Task: estimate the PBEsol result for polar orthorhombic Hf0.5Zr0.5O2 (space group Pca2_1) with 6.25% of the cations replaced by Al and 6.25% by Ta ((001) film, -2% biaxial strain, Hf14Zr14Al2Ta2O64 SQS cell, homogeneous polarization switching with polar and spacer layers interchanged) (remark: not checked against measurements).
Answer: polarization reversal barrier 62.9 meV per formula unit, energy difference between the reversed and initial states at fixed dopant positions 9.0 meV per formula unit and spontaneous polarization P_s (half the switched charge along c) 57.1 μC/cm2

Q: What does r2SCAN give for vacancy-compensated Sc-doped Pca2₁ HfO2, Sc on 12.5% of cation sites and vacancies on 3.12% of O sites (film orientation (111), biaxial strain 0%, one Hf28Sc4O62 SQS, switching path: uniform, via Pbcm, oxygen through the cation planes) (remark: not checked against measurements)?
A: The polarization reversal barrier is 167.5 meV per formula unit, the energy difference between the reversed and initial states at fixed dopant positions is 7.2 meV per formula unit and the spontaneous polarization P_s (half the switched charge along c) is 70.7 μC/cm2.

Task: estimate the r2SCAN result for wurtzite-structure ZnO containing 16.7 at.% sodium and 16.7 at.% indium relative to total cations (cell relaxed to zero stress, single Zn32Na8In8O48 SQS, all units switched together via the layered hexagonal phase) (remark: not checked against measurements).
Answer: polarization reversal barrier 37.4 meV per formula unit, energy difference between the reversed and initial states at fixed dopant positions -5.8 meV per formula unit and spontaneous polarization P_s (half the switched charge along c) 75.0 μC/cm2

Q: What does r2SCAN give for polar orthorhombic (Pca21) HfO2 with S on 3.12% of the anion sites (stress-free, Hf32O62S2 cell, uniform polarization reversal through the tetragonal structure) (remark: not checked against measurements; the tetragonal structure is distorted)?
A: The polarization reversal barrier is 95.8 meV per formula unit, the energy difference between the reversed and initial states at fixed dopant positions is 0.0 meV per formula unit and the spontaneous polarization P_s (half the switched charge along c) is 57.2 μC/cm2.

Task: estimate the HSE06 on r²SCAN+rVV10 geometries result for wurtzite-structure GaN containing 8.33 at.% strontium and 8.33 at.% silicon relative to total cations (cell relaxed to zero stress, single Ga40Sr4Si4N48 SQS, all units switched together via the layered hexagonal phase) (remark: not checked against measurements).
Answer: polarization reversal barrier 462.3 meV per formula unit

Task: estimate the r²SCAN+rVV10 result for wurtzite-structure AlN containing 16.7 at.% zinc and 16.7 at.% hafnium relative to total cations ((0001) thin film, in-plane biaxial strain +2%, one Al32Zn8Hf8N48 quasirandom supercell, homogeneous ferroelectric switching along the path through the planar h-BN-like configuration) (remark: not checked against measurements).
Answer: polarization reversal barrier 199.3 meV per formula unit, energy difference between the reversed and initial states at fixed dopant positions -7.4 meV per formula unit and spontaneous polarization P_s (half the switched charge along c) 108.8 μC/cm2

Q: What does HSE06 on r²SCAN+rVV10 geometries give for zirconium-doped wurtzite ZnO (2.08% of the cation sites) with 2.08% compensating cation vacancies (cell relaxed to zero stress, single Zn46ZrO48 SQS, all units switched together via the layered hexagonal phase) (remark: not checked against measurements)?
A: The polarization reversal barrier is 101.8 meV per formula unit.

Q: What does r²SCAN+rVV10 give for vacancy-compensated Sc-doped Pca2₁ HfO2, Sc on 6.25% of cation sites and vacancies on 1.56% of O sites (film orientation (001), biaxial strain -1%, one Hf30Sc2O63 SQS, switching path: uniform, via Pbcm, oxygen through the cation planes) (remark: not checked against measurements)?
A: The polarization reversal barrier is 163.5 meV per formula unit, the energy difference between the reversed and initial states at fixed dopant positions is 1.7 meV per formula unit and the spontaneous polarization P_s (half the switched charge along c) is 67.0 μC/cm2.

Task: estimate the r²SCAN+rVV10 result for polar orthorhombic Hf0.5Zr0.5O2 (space group Pca2_1) with 9.38% of the cations replaced by Y and 9.38% by V (zero stress, single Hf13Zr13Y3V3O64 SQS cell, homogeneous polarization switching with polar and spacer layers interchanged) (remark: not checked against measurements; the polar phase is strongly distorted).
Answer: polarization reversal barrier 29.4 meV per formula unit, energy difference between the reversed and initial states at fixed dopant positions 11.9 meV per formula unit and spontaneous polarization P_s (half the switched charge along c) 38.5 μC/cm2

Q: What does r²SCAN+rVV10 give for Cd-doped wurtzite ZnO with Cd on 25% of cation sites ((0001) epitaxial film, 0% biaxial strain, alloy modeled by one Zn36Cd12O48 SQS, polarization reversal of 48 formula units along the lowest path found without constraints) (remark: not checked against measurements)?
A: The polarization reversal barrier is 60.1 meV per formula unit.

Task: estimate the r2SCAN result for vacancy-compensated Sr-doped Pca2₁ Hf0.25Zr0.75O2, Sr on 3.12% of cation sites and vacancies on 1.56% of O sites (no applied stress, one quasirandom Zr24Hf7SrO63 supercell, single-domain homogeneous reversal, Pbcm-mediated, O crossing from one side of the cation planes to the other) (remark: not checked against measurements).
Answer: polarization reversal barrier 146.5 meV per formula unit, energy difference between the reversed and initial states at fixed dopant positions 0.4 meV per formula unit and spontaneous polarization P_s (half the switched charge along c) 66.0 μC/cm2

Q: What does PBEsol give for polar orthorhombic HfO2 (space group Pca2_1) with 12.5% of the cations replaced by Al and 6.25% by W (no applied stress, one quasirandom Hf26Al4W2O64 supercell, lowest-energy route found for polarity inversion of 32 f.u., path unconstrained) (remark: not checked against measurements; the path passes a structure below both polar states; its saddle is one of uniform reversal)?
A: The polarization reversal barrier is 4.2 meV per formula unit.

Task: estimate the PBEsol result for vacancy-compensated Gd-doped Pca2₁ Hf0.5Zr0.5O2, Gd on 12.5% of cation sites and vacancies on 3.12% of O sites (film orientation (111), biaxial strain +2%, one Hf14Zr14Gd4O62 SQS, switching path: uniform, via Pbcm, oxygen through the cation planes) (remark: not checked against measurements; the polar phase is strongly distorted).
Answer: polarization reversal barrier 176.3 meV per formula unit, energy difference between the reversed and initial states at fixed dopant positions 20.3 meV per formula unit and spontaneous polarization P_s (half the switched charge along c) 73.9 μC/cm2

Task: estimate the PBEsol result for wurtzite-structure AlN containing 8.33 at.% zinc and 8.33 at.% hafnium relative to total cations ((0001) thin film, in-plane biaxial strain 0%, one Al40Zn4Hf4N48 quasirandom supercell, homogeneous ferroelectric switching along the path through the planar h-BN-like configuration) (remark: not checked against measurements).
Answer: polarization reversal barrier 323.3 meV per formula unit, energy difference between the reversed and initial states at fixed dopant positions 1.7 meV per formula unit and spontaneous polarization P_s (half the switched charge along c) 124.5 μC/cm2

Q: What does r²SCAN+rVV10 give for polar orthorhombic Hf0.5Zr0.5O2 (space group Pca2_1) with 6.25% of the cations replaced by Ge and 6.25% by Ti (stress-free, single Hf14Zr14Ge2Ti2O64 special quasirandom structure, collective polarization reversal through the nonpolar tetragonal intermediate) (remark: not checked against measurements)?
A: The polarization reversal barrier is 26.1 meV per formula unit, the energy difference between the reversed and initial states at fixed dopant positions is 9.3 meV per formula unit and the spontaneous polarization P_s (half the switched charge along c) is 42.3 μC/cm2.

Q: What does r2SCAN give for polar orthorhombic (Pca21) HfO2 with Ba on 6.25% of the cation sites and Ta on 12.5% of the cation sites (stress-free, one quasi-random Hf26Ta4Ba2O64 cell, uniform polarization reversal with the polar and spacer layers swapping roles) (remark: not checked against measurements)?
A: The polarization reversal barrier is 25.8 meV per formula unit, the energy difference between the reversed and initial states at fixed dopant positions is -11.4 meV per formula unit and the spontaneous polarization P_s (half the switched charge along c) is 46.2 μC/cm2.

Q: What does r2SCAN give for Pca21 Hf0.5Zr0.5O2 with Se replacing 1.56% of the anions (zero stress, single Hf16Zr16O63Se SQS cell, homogeneous polarization switching with polar and spacer layers interchanged) (remark: not checked against measurements; another path to the same state is lower)?
A: The polarization reversal barrier is 59.3 meV per formula unit.

Q: What does LDA give for polar orthorhombic HfO2 (space group Pca2_1) with 12.5% of the cations replaced by Sc and 6.25% by Mo (no applied stress, one quasirandom Hf26Sc4Mo2O64 supercell, single-domain homogeneous reversal, Pbcm-mediated, O crossing from one side of the cation planes to the other) (remark: not checked against measurements)?
A: The polarization reversal barrier is 162.2 meV per formula unit, the energy difference between the reversed and initial states at fixed dopant positions is -0.9 meV per formula unit and the spontaneous polarization P_s (half the switched charge along c) is 70.3 μC/cm2.

Q: What does r2SCAN give for vacancy-compensated In-doped Pca2₁ ZrO2, In on 6.25% of cation sites and vacancies on 1.56% of O sites ((001) film, -2% biaxial strain, Zr30In2O63 SQS cell, homogeneous polarization switching with polar and spacer layers interchanged) (remark: not checked against measurements)?
A: The polarization reversal barrier is 37.5 meV per formula unit, the energy difference between the reversed and initial states at fixed dopant positions is 13.7 meV per formula unit and the spontaneous polarization P_s (half the switched charge along c) is 54.0 μC/cm2.

Task: estimate the PBEsol result for polar orthorhombic HfO2 (space group Pca2_1) with 3.12% of the cations replaced by Sc and 3.12% by P (stress-free, single Hf30ScPO64 special quasirandom structure, collective polarization reversal through the nonpolar tetragonal intermediate) (remark: not checked against measurements; the tetragonal structure is distorted).
Answer: polarization reversal barrier 46.9 meV per formula unit, energy difference between the reversed and initial states at fixed dopant positions -0.1 meV per formula unit and spontaneous polarization P_s (half the switched charge along c) 48.9 μC/cm2

Task: estimate the PBEsol result for vacancy-compensated Be-doped Pca2₁ ZrO2, Be on 3.12% of cation sites and vacancies on 1.56% of O sites ((001) film, +2% biaxial strain, Zr31BeO63 SQS cell, homogeneous polarization switching with polar and spacer layers interchanged) (remark: not checked against measurements).
Answer: polarization reversal barrier 15.9 meV per formula unit, energy difference between the reversed and initial states at fixed dopant positions 3.3 meV per formula unit and spontaneous polarization P_s (half the switched charge along c) 39.3 μC/cm2

Task: estimate the r²SCAN+rVV10 result for polar orthorhombic HfO2 (space group Pca2_1) with 6.25% of the cations replaced by Sc and 3.12% by Mo (zero stress, single Hf29Sc2MoO64 SQS cell, homogeneous polarization switching with polar and spacer layers interchanged) (remark: not checked against measurements; another path to the same state is lower).
Answer: polarization reversal barrier 82.0 meV per formula unit

Q: What does LDA give for polar orthorhombic Hf0.5Zr0.5O2 (space group 29) with a cation-site Ce fraction of 12.5% ((001) epitaxial film, +2% biaxial strain, alloy modeled by one Hf14Zr14Ce4O64 SQS, polarization reversal of 32 formula units along the lowest path found without constraints) (remark: not checked against measurements; the path passes a structure below both polar states)?
A: The polarization reversal barrier is 18.1 meV per formula unit.

Task: estimate the r²SCAN+rVV10 result for wurtzite-structure AlN containing 16.7 at.% calcium and 16.7 at.% zirconium relative to total cations ((0001) epitaxial film, +2% biaxial strain, alloy modeled by one Al32Ca8Zr8N48 SQS, polarization reversal of 48 formula units along the lowest path found without constraints) (remark: not checked against measurements).
Answer: polarization reversal barrier 38.2 meV per formula unit